Within r²SCAN + T-matrix, Cd on Zn's site in wurtzite ZnO in P63mc (neutral) (remark: not checked against measurements) is found to have a phonon-scattering resonance frequency f_res of 2.1 THz. The N_i defect in alpha-quartz SiO2 in P3221 (-2 charge state, S = 1/2, symmetry close to C1) was studied in DD-PBE0 on HSE06 geometries (remark: this charge is never the stable one), where its total spin-up minus spin-down population of the N atoms equals 0.75 electrons, its total spin-up minus spin-down population of the O atoms equals 0.26 electrons and its total spin-up minus spin-down population of the Si atoms equals -0.01 electrons. high-temperature V3O5 in C2/c was studied in rev-vdW-DF2 (remark: open d shells are described poorly without a U), where its shortest O-O interatomic distance equals 2.600 angstrom, its d_min(O-V) equals 1.839 angstrom and its shortest V-V interatomic distance equals 2.775 angstrom. Within rev-vdW-DF2, the reaction Ni(PF3)4(g) + Si2Cl6(g) + 3 H2(g) → NiSi2(s) + 4 PF3(g) + 6 HCl(g) (remark: this method missed its lab check, putting depositions too far uphill) is found to have a ΔE_elec of reaction of 5.22 eV, a reaction free energy at 200 °C with each gas at 1 bar of 1.26 eV, a reaction free energy at 300 °C with each gas at 1 bar of 0.49 eV and a reaction free energy at 400 °C with each gas at 1 bar of -0.26 eV. wurtzite GaN doped with 25% Sc on the cation sites, with the dopants aligned in continuous columns along the c axis (Ga36Sc12N48 supercell, cell shape and volume relaxed to zero stress) was studied in HSE06 on r²SCAN+rVV10 geometries (remark: this method missed its lab check), where its calculated E_g (counting any defect levels) equals 3.68 eV. Substitutional Sn on the Si site at the (111) extrinsic stacking fault in SiC in F-43m (charge state 0) was studied in r2SCAN meta-GGA, where its QTAIM charge of Sn in the site adjacent to the fault plane equals 1.64 e, its nearest-neighbour distance of Sn at the site closest to the fault plane equals 2.088 angstrom, its Bader charge of Sn far from the fault equals 1.61 e, its shortest interatomic distance to Sn at a site far from the fault equals 2.089 angstrom and its defect relaxation volume away from the fault, in the bulk-like region equals 9.7 Å³. the surface reaction CHCHCHCHCH(ads) + O(ads) → CHCHCHCHC(ads) + OH(ads) on Rh(111) was studied in rev-vdW-DF2 (remark: this method missed its lab check), where its E_TS − E_IS, with the reactants adsorbed separately as the initial state equals 1.29 eV. the MoOCl + Br⁺ + 2e⁻ channel in the electron ionization of gas-phase MoOClBr was studied in CCSD(T)//ωB97X-D3(BJ) (remark: not checked against measurements; some of this molecule's thresholds have a large triples correction), where its thermochemical onset at 0 K equals 15.41 eV. Within PBE0-D3(BJ)//ωB97X-D3(BJ), the SiHClI + F⁺ + 2e⁻ channel in the electron ionization of gas-phase SiHFClI (remark: not checked against measurements) is found to have a thermochemical onset at 0 K of 23.63 eV. Within rev-vdW-DF2//r²SCAN+rVV10, the reaction [C6H6N]* + MoCp2H2 → H* + [C6H6N]MoH(C5H5)2 (MoCp2H2 = bis(cyclopentadienyl)dihydridomolybdenum) at a full inhibitor layer of aniline (bound by aniline → C6H6N* + ½ H2; 4.5 per nm²) on TiN (100), bare (cell footprint 1.78 nm²) (remark: not checked against measurements; from a constrained structure, not a true saddle; its electronic state is in doubt) is found to have an energy of the transition state with respect to the separated reactants of 4.71 eV and a reaction barrier from the adsorbed state of 5.18 eV. Within rev-vdW-DF2, the bond scission of adsorbed CHCHCHC that gives CCHCHC* and H* on ruthenium (10-11) is found to have a length of the breaking C-H bond in the transition state of 1.65 angstrom, a modulus of the imaginary harmonic frequency of the transition structure on a rigid slab of 819 1/cm, a net Bader charge of the adsorbate at the transition state of -1.07 e and a zero-point vibrational energy correction to the forward reaction barrier of -0.13 eV. Within harmonic transition-state theory on optB88-vdW//rev-vdW-DF2, MoO2(NH)* dissociation to MoO2N* and H* on the Mo/N termination of β-Mo2N(001) (remark: the same calculation in rev-vdW-DF2 missed its lab check on barriers) is found to have a log10(k_1/s⁻¹), forward step, T = 200 °C of 1.0, a log10(k_1/s⁻¹), forward step, T = 300 °C of 3.1, a log10(k_1/s⁻¹), forward step, T = 400 °C of 4.7 and a log10 of the reverse reaction rate per site in s⁻¹ at unit coverages and 300 °C of 2.3.